First-principles data

compound & space group & system & method & remark & (V − V_0)/V_0 [%] \\
\hline
In5N3As2 & I4/mmm & at 9 gigapascals & DFT-r2SCAN & - & -9.564 \\
Ti3Mo2Al & P4/mmm & at 12 gigapascals & DFT-r2SCAN & - & -6.664 \\
SmNiRuGe2 & I-4m2 & at 1.5 gigapascals & DFT-PBEsol & - & -1.244 \\
Al6C3N2 & R-3m & at 12 gigapascals & DFT-r2SCAN & - & -5.826 \\
Hf3Mo2C2N3 & R3m & at 7.5 GPa & DFT-r2SCAN & - & -2.823 \\
HfZr2Ti2O10 & R3m & at 10 gigapascals & DFT-r2SCAN & - & -3.473 \\
Y6WO12 & R-3 & at 12 gigapascals & DFT-r2SCAN & - & -6.417 \\
HfSnO4 & P-4m2 & at 12 gigapascals & DFT-r2SCAN & - & -5.561 \\
Ba2SrRu3O9 & R-3m & at 6 gigapascals & DFT-r2SCAN & - & -4.257 \\
Mg2Sc3MnS8 & R-3m & at 1 gigapascals & DFT-PBEsol & - & -1.288 \\
CdGa4Bi4Se & R3m & at 6 gigapascals & DFT-r2SCAN & - & -10.16 \\
Ir2Ni2Cu2AlGa5 & I4mm & at 16 GPa & DFT-r2SCAN & - & -7.288 \\
In3GaTe2S2 & F222 & at 3 gigapascals & DFT-r2SCAN & doubtful: the k-mesh, or the interpolation on it, may be too coarse & -9.646 \\
Ba2NiP2 & I4/mmm & at 2 gigapascals & DFT-r2SCAN & - & -5.349 \\
Cu2InGaS4 & I-42m & at 6 gigapascals & DFT-HSE06 & - & -7.338 \\
Mn2Rh3Ge & P-3m1 & at 3 gigapascals & DFT-PBEsol & - & -1.330 \\
BaAl2ZrO6 & P4/mmm & at 5 gigapascals & DFT-r2SCAN & - & -2.263 \\
LiHf2Cl6 & P-31m & at 2 gigapascals & DFT-r2SCAN & - & -4.655 \\
BaIrRhO6 & P312 & at 8 GPa & DFT-r2SCAN & - & -8.133 \\
Zr2TiVS8 & P-3m1 & at 1 GPa & r2SCAN+D3(BJ) & - & -2.607 \\
Ga6AlP6As & R3m & at 4 gigapascals & DFT-HSE06 & - & -3.812 \\
BaSrRu2O6 & P63/mmc & at 2 gigapascals & DFT-r2SCAN & - & -1.365 \\
PbSn2ZnTe4 & Pmm2 & at 1.5 gigapascals & DFT-r2SCAN & - & -4.843 \\
PbCd3S3Se & R3m & at 6 gigapascals & DFT-HSE06 & - & -9.392 \\
GeMg4O5 & I4/mmm & at 20 GPa & DFT-r2SCAN & - & -9.964 \\
CsCu2P & I41/amd & at 0.5 gigapascals & DFT-HSE06 & - & -1.435 \\
TaMnPd6 & P4/mmm & at 5 GPa & DFT-PBEsol & - & -2.295 \\
MgCdZn5O7 & R3m & at 7.5 gigapascals & DFT-r2SCAN & - & -4.776 \\
Pt2Al3 & P63/mmc & at 3 gigapascals & DFT-r2SCAN & - & -1.986 \\
NiCu3Al & I4mm & at 2.5 gigapascals & DFT-r2SCAN & - & -1.480 \\
Hf4SnS9Se & P3m1 & at 8 gigapascals & HSE06+D3 & - & -15.69 \\
GeBr4 & I-42m & at 1.5 gigapascals & HSE06+D3 & - & -18.24 \\